DFT results

1. ZnO (wurtzite, P6_3mc), (0001) film, -2% biaxial strain, homogeneous polarization switching via the h-BN-like structure: DFT-LDA (remark: not checked against measurements) energy barrier to polarisation reversal, ΔE<sub>b</sub> 404.8 meV per formula unit
2. gaseous PO2(OH)⁻, doublet, anion of: hydroxodioxophosphorus: ωB97X-D3(BJ) zero-point energy E<sub>ZP</sub> 0.590 eV, lowest vibrational frequency in the harmonic approximation 293 cm^-1, maximum harmonic vibrational wavenumber 3854 cm^-1
3. amorphous InGaZnO<sub>4</sub> quenched at 270 K/ps, O atom (bonded to 1 In, 1 Ga and 2 Zn; 3.98 Å from the defect) at interstitial H (charge -1; as H on metal; nearest metals Zn at 1.6 Å, In at 2.1 Å, Ga at 2.3 Å, Ga at 2.9 Å and Ga at 3.0 Å): r²SCAN (remark: not checked against measurements; a learned potential made the glass; usually not the lowest form at this charge; without the cell's charged background, about 0.2 eV higher per unit of positive charge; with the core hole its sign may differ) O 1s binding energy shift without final-state effects, relative to the O average in the defect-free film 0.34 eV, change in the atom's initial-state O 1s binding energy on introducing the defect -0.15 eV
4. an isolated pair of neutral Se and Cs atoms, lowest electronic state found, classical scattering by the repulsive part of the potential, by centre-of-mass energy: scalar-relativistic CCSD(T) (remark: not checked against measurements) cross section for momentum transfer at an energy of 100 eV 5.47 Å², cross section for momentum transfer at an energy of 300 eV 3.33 Å²
5. the aqueous cleavage of the In-O bond of In(OH)2(H2O)-OSi(OH)3 (a cluster model of a silicate of In) by HF, 3 further explicit waters, etchant at 1 mol/L, a path on which the metal first binds the new group: ωB97M-V/SMD//B3LYP-D4 (remark: this method missed its lab check; the metal has fewer neighbors than in many solids, so may react far more easily than its film; the metal may hold too few waters; ωB97M-V's barriers on metals are below measured ones; forms with a further bridge, which can be much lower, were left out) ΔG‡ at 25 °C (maximum rise in G from the reactants or any prior minimum) 37.1 kJ mol⁻¹, decadic logarithm of the Eyring–Polanyi rate per bond in s⁻¹ at 25 °C with etchant at 1 mol dm⁻³ 6.3
6. reaction NO* → N* + O* on Mo/Si-terminated tetragonal MoSi2(110): harmonic transition-state theory on RPBE//rev-vdW-DF2 200 °C forward rate constant, log10(k/s⁻¹) 12.8, 300 °C forward rate constant, log10(k/s⁻¹) 12.8, 400 °C forward rate constant, log10(k/s⁻¹) 12.9, log10 of the reverse rate constant in s⁻¹ at 300 °C, per site at unit coverages -9.3
7. bare Ru(0001) surface, reaction [C7H5O]* + Hf(NMe2)4 → NMe2* + [C7H5O]Hf(NMe2)3* (Hf(NMe2)4 = tetrakis(dimethylamido)hafnium) at a full inhibitor layer of benzaldehyde (bound by benzaldehyde → C7H5O* + ½ H2; 2.5 per nm²), less one molecule per cell,, A = 1.57 nm², P = 10 Pa: transition-state theory on optB88-vdW//r2SCAN+rVV10 (remark: not checked against measurements; from a constrained structure, not a true saddle; the true top may be higher; with estimated vibrations) Arrhenius parameter E<sub>a</sub> for the rate constant from the adsorbed state at 250 °C 0.11 eV, log10 of the forward rate constant from the adsorbed state (s⁻¹) at 250 °C 12.0, base-10 logarithm of the reverse rate coefficient in s⁻¹ at 250 °C 4.3, log10 of the one-way (forward) rate per site in s⁻¹ at 250 °C, with no reverse reaction 3.1
8. RuAl (Pm-3m), free-standing 0.43 nm thick (111) film, 5 atomic layers, both faces Al-terminated, 300 K, current along [10-1]: r²SCAN (remark: not checked against measurements; magnetic here, unlike the bulk, perhaps spuriously; functionals differ widely on its moments) width-normalized ballistic conductance 5.47 G₀/nm, G<sub>ballistic</sub>/A 0.984 ×10¹⁵ S/m², ballistic conductance per unit area normalised by its bulk value 0.723, fraction of bulk conductivity at the same constant scattering time 0.462, majority-spin fraction of the ballistic conductance 54 %
9. diamond (C), point defect Br<sub>C</sub>, defect charge +1, concentration 1e20 cm⁻³, carrier-phonon scattering not included: r2SCAN + T-matrix and Boltzmann transport (remark: this method missed its lab check on dopants that give free carriers) k<sub>L</sub> (T = 200 K) 666 W/(m·K), k<sub>L</sub> (T = 400 K) 374 W/(m·K), k<sub>L</sub> (T = 600 K) 344 W/(m·K)
10. wurtzite AlN with Mg on 12.5% of the cation sites and Hf on 12.5% of the cation sites, stress-free, one quasi-random Al36Mg6Hf6N48 cell, single domain: HSE (remark: not checked against measurements) elastic constant C<sub>11</sub> 335 GPa, elastic constant C<sub>12</sub> 143 GPa, elastic constant C<sub>13</sub> 122 GPa, elastic constant C<sub>33</sub> 242 GPa, elastic constant C<sub>44</sub> 108 GPa
11. aqueous reaction with reactants HCl and Si(OH)<sub>2</sub>(OSiH<sub>3</sub>)<sub>2</sub> and products SiH<sub>3</sub>(OH) and SiCl(OH)<sub>2</sub>(OSiH<sub>3</sub>), purely implicit solvation in pure water, undissociated molecules at 1 M: r2SCAN-D4/SMD//B3LYP-D4 (remark: checked against only a few measurements) Gibbs free energy of reaction at 25 °C 16.8 kJ mol⁻¹
12. AlF<sub>3</sub> on Mo(111): rev-vdW-DF2 (remark: this method missed its lab check) adsorbate binding energy (negative = attractive) -3.24 eV, E<sub>form</sub> (ref. Al(s), HF(g), H<sub>2</sub>(g)) -6.96 eV
13. 4H-SiC (P63mc), B on Si's site next to F on C's site, 4H polytype, charge 0, Cs symmetry, local vibrational mode: the 2nd highest of 2, mainly a stretch of Si-F, in a phonon gap: HSE06 at r2SCAN's lattice (remark: its lab check passed, but had no case like this) harmonic vibrational wavenumber 718 cm^-1
14. 1.56 at.% Bi-substituted Si (Fd-3m, impurity density 7.7×10²⁰ cm⁻³), periodic dopants in the neutral charge state, lattice vectors of the r2SCAN-relaxed undoped host, spin-orbit effects omitted: r²SCAN (remark: not checked against measurements) cell volume times rms matrix element of the dopant potential between conduction states separated by 0.58 Å⁻¹ and lying 0.04 eV from the band edge 40 eV Å³
15. In adatom on free-standing single-layer 1T-PtSe<sub>2</sub> with a V_Pt monovacancy: RPBE on r2SCAN+rVV10 geometries (remark: the same calculation in r2SCAN+rVV10 missed its lab check; may not be converged) saddle-point energy for permeation relative to the free atom -0.47 eV, energy change from an adatom on the pristine sheet to the transition state for crossing the sheet 0.63 eV
16. clean Si(001)-(2×1) surface, ε<sub>xx</sub> = ε<sub>yy</sub> = −1.5%, reaction Al (second layer) + Si (top layer) → Al (top layer) + Si (second layer) (direct exchange between the top two layers; the two bonded atoms swap places directly, with no adatom or vacancy to help), in-plane supercell area 2.29 nm²: RPBE//r2SCAN+rVV10 (remark: not checked against measurements; the reference surface relaxed to a lower form) reaction energy (negative = exothermic) -0.38 eV, energy of reaction to the product, lowest-energy site found -0.48 eV
17. a 3-atom Rh cluster on β-Si3N4(0001) with 6.0 Si-H and 6.0 NH per nm², lowest form found, including any reaction with the surface: rev-vdW-DF2 (remark: the same calculation in r2SCAN+rVV10 missed its lab check; it reacts with the surface, and a lower structure may well be missing) binding energy per atom relative to isolated adatoms (positive = bound) 1.05 eV, energy per atom relative to the bulk metal 1.78 eV, E<sub>b</sub>/n relative to isolated gas-phase atoms (positive = bound) 4.33 eV
18. (101) face of alpha-cristobalite SiO<sub>2</sub> carrying 4.9 hydroxyls per square nanometre as single silanols, O atom (in C2H8AlHfO3; bonded to H and Hf; accepting an H bond from O) of the adsorbed product of the step Hf-O-H* + AlMe3 → Hf-O-AlMe2* + CH4 (earlier: HfCl4 binds at O-H and loses Cl as HCl, then H2O replaces the grafted group's Cl with OH, releasing HCl (three times)), adsorbed at a surface density of 0.61 × 10¹⁴ per cm²: PBEsol ΔSCF on r2SCAN+rVV10 geometries (remark: its lab check passed, but had no case like this; the product may have lower forms) O 1s XPS binding energy referred to the vacuum level of the surface before adsorption and calibrated to a single measured peak 537.95 eV, binding energy offset of the oxygen 1s photoemission peak from the substrate's own peak 0.01 eV
19. amorphous indium gallium zinc oxide with an atomic ratio of In:Ga:Zn = 1:2:1, O atom (bonded to 2 Ga and 1 Zn; 2.40 Å from the defect) at an O vacancy holding one H (charge -1; as H on metal; the missing O was bonded to 1 In and 2 Ga; nearest metals In at 1.6 Å, Ga at 1.7 Å, Ga at 2.0 Å, Zn at 3.4 Å and In at 3.8 Å): r²SCAN (remark: not checked against measurements; a learned potential made the glass; metals trap two of the electrons, and in HSE06 such forms are almost never as stable as charge +1; without the cell's charged background, about 0.2 eV higher per unit of positive charge; with the core hole its sign may differ) O 1s binding energy shift without final-state effects, relative to the O average in the defect-free film -0.36 eV, change in the atom's initial-state O 1s binding energy on introducing the defect -0.14 eV
20. reaction Ni(Me-amd)* → Ni* + Me-amd* on Al/Ni-terminated NiAl(110) precovered with 5.3 Al(CH3) per nm², 0.94 nm² cell, Me-amd: N,N'-dimethylacetamidinate: harmonic transition-state theory on RPBE//rev-vdW-DF2 (remark: an adsorbed state may be short-lived; the saddle has no imaginary mode on a rigid slab) 200 °C forward rate constant, log10(k/s⁻¹) 8.2, 300 °C forward rate constant, log10(k/s⁻¹) 9.0, 400 °C forward rate constant, log10(k/s⁻¹) 9.5, log10 of the reverse rate constant in s⁻¹ at 300 °C, per site at unit coverages 3.9
21. polar orthorhombic (Pca21) Hf0.5Zr0.5O2 with Sc on 6.25% of the cation sites and compensating vacancies on 1.56% of the O sites, (001) film at +2% biaxial strain, one quasi-random Hf15Zr15Sc2O63 cell, lowest unconstrained path found for polarization reversal in 32 formula units: GGA-PBEsol (remark: not checked against measurements; the path passes a structure below both polar states) energy barrier to polarisation reversal, ΔE<sub>b</sub> 12.8 meV per formula unit
22. gas-phase reaction YCp3(NMe3) → YCp3 + NMe3: a collision-limit estimate on PBE0-D3(BJ) (remark: not checked against measurements; at the collision or kT/h limit) log10 k<sub>∞</sub> (s⁻¹), upper bound, 200 °C 13.0, log10 k<sub>∞</sub> (s⁻¹), upper bound, 300 °C 13.1
23. gas-phase reaction BiMe2(NCO) → BiMe2 + NCO: PBE0-D3(BJ) initial-state Bi-N bond length for the ligand that is lost 2.156 Å, total Wiberg-Mayer bond order to the dissociating ligand 0.68, relaxed force constant of the bond that breaks 198 N/m, q<sub>Bader</sub>(leaving ligand) in the reactant -0.65 e, bond snapping energy (electronic, unrelaxed fragments) 330 kJ mol⁻¹
24. reaction Si(CH3)3(N(C(CH3)(NCH3))(CH3))* → Me-amd* + Si(CH3)3* on Ir(111), Me-amd: N,N'-dimethylacetamidinate: harmonic transition-state theory on RPBE//rev-vdW-DF2 (remark: the reactant is unbound in this method, so this means little) 200 °C forward rate constant, log10(k/s⁻¹) 5.2, 300 °C forward rate constant, log10(k/s⁻¹) 6.7, 400 °C forward rate constant, log10(k/s⁻¹) 7.7
25. the aqueous equilibrium [Si(C6H5O2)(OH)3] + C6H6O2 ⇌ [Si(C6H5O2)2(OH)2] + H2O, ligand, in any protonation state: catecholate: PBE0-D3(BJ)/SMD//B3LYP-D4 with no outer waters (remark: not checked against measurements, and ωB97M-V/SMD's mean absolute error on binding constants is 8.1 log units) common logarithm of the reaction equilibrium constant at 25 °C -2.8
26. α-Al<sub>2</sub>O<sub>3</sub> (0001) (hydroxylated, bridging OH: 15.3 nm⁻²), Cl atom (bonded to Ga; accepting 2 H bonds from O) of intact adsorbed GaCl, adsorbed at a surface density of 0.73 × 10¹⁴ per cm²: r2SCAN+rVV10 (remark: partly dissociated, with a bond stretched by over 18%) interatomic distance between bonded Cl and Ga atoms 2.63 Å, minimum H-to-acceptor distance in H-bonds accepted from oxygen donors 2.01 Å, vertical position with respect to the top non-H surface atom prior to adsorption 2.6 Å
27. gaseous SiCl2, name: silicon dichloride: binary-encounter-Bethe (BEB) theory on Hartree-Fock orbitals with an ωB97M-V threshold (remark: not checked against measurements) total electron-impact ionization cross section Q<sub>ion</sub>(12 eV) 0.354 Å², total electron-impact ionization cross section Q<sub>ion</sub>(15 eV) 1.41 Å², total electron-impact ionization cross section Q<sub>ion</sub>(20 eV) 3.81 Å², total electron-impact ionization cross section Q<sub>ion</sub>(30 eV) 6.85 Å², total electron-impact ionization cross section Q<sub>ion</sub>(50 eV) 9.06 Å², total electron-impact ionization cross section Q<sub>ion</sub>(70 eV) 9.32 Å²
28. H/InP(110) with 10.9 H atoms nm⁻² adsorbed on the originally clean surface, removal of one surface atom as InH2(g), 1.47 nm² slab cell: rev-vdW-DF2//r2SCAN+rVV10 (remark: not checked against measurements; a rebuilt layer, which a real surface needn't reach; an upper bound) E<sub>rem</sub>, lowest value among the sites found, any ligands sourced from the surface 3.52 eV
29. Ge, Al<sub>Ge</sub>-As<sub>Ge</sub> pair, at the measured lattice, charge 0, atom: Ge with 1 Al at 2.44 Å and 3 Ge at 2.44 to 2.45 Å, 2.4 Å from the defect: r2SCAN ΔSCF (remark: such values missed their lab check; one k-point can split like atoms by about 0.3 eV) Ge 2p core-level binding energy shift from the defect-free crystal -0.38 eV, initial-state Ge 2p binding-energy shift with respect to the pristine crystal -0.38 eV, final-state term of the Ge 2p CLS (referenced to the defect-free bulk) 0.00 eV
30. the gas-phase dissociative electron attachment e⁻ + MoSF4 → MoSF3⁻ + F: r2SCAN-D4//ωB97X-D3(BJ) (remark: not checked against measurements) 0 K thermochemical limit for the reaction 2.34 eV
31. aqueous cleavage of the Si-O bond of Si(CH3)3-OSi(OH)3 (a cluster model of a silylated oxide or low-k film) by acetic acid, 1 M etchant, 3 more waters treated explicitly, associative channel: r2SCAN-D4/SMD//B3LYP-D4 (remark: this method missed its lab check) ΔG of the reactant complex vs. separated reactants (25 °C) 8.2 kJ mol⁻¹, Gibbs free energy of the first transition state (Si-O bond formation and 2 H transfers) relative to the separated reactants at 25 °C 115.4 kJ mol⁻¹, ΔG of the adduct intermediate with respect to the separate reactants at 25 °C 109.7 kJ mol⁻¹, free energy of the second transition state (Si–O bond breaking and hydrogen transfer) with respect to the isolated reactants at 25 °C 110.4 kJ mol⁻¹, relative free energy of the product complex (PC) at 25 °C, with the sum of the isolated reactants set to zero 37.5 kJ mol⁻¹
32. insertion reaction NbCl<sub>5</sub> + SiH<sub>2</sub> → Nb(SiH<sub>2</sub>Cl)Cl<sub>4</sub> in the gas phase: PBE0-D3(BJ)//ωB97X-D3(BJ) (remark: the same calculation in ωB97M-V missed its lab check on transition metals' reaction enthalpies) ΔH of reaction at 298 K -239.9 kJ mol⁻¹